Calculated properties

formula	symmetry	functional	E_form [eV atom⁻¹]
AlTaCSi	R3m	PET-OMat-S (machine-learned potential)	-0.17